Simulation summary

1. ErCu2In (#225), (110) slab, d_slab = 4.6 Å: r2SCAN meta-GGA DOS near E_F (about ±0.2 eV) 1.089 states/eV per atom, spin polarisation near the Fermi level -56.91 %, largest single-site spin moment (m_max) 2.633 Bohr magnetons
2. MgLa4Cu (#123), Au-on-Mg substitution, 25% Au substitution: SOGGA DOS near E_F (about ±0.4 eV) 1.207 states/eV per atom
3. Tl2CSe2S (#9): DFT-LDA (remark: doubtful: it includes the strain energy of another functional's geometry) ΔH_mix relative to Tl2CS3 (C2/c) and Tl2CSe3 (C2/c) -3.616 meV/atom
4. cupric molybdate (CuMoO4) (#63), (110) slab, d_slab = 9.6 Å: HISS conduction band minimum below the vacuum level 3.27 eV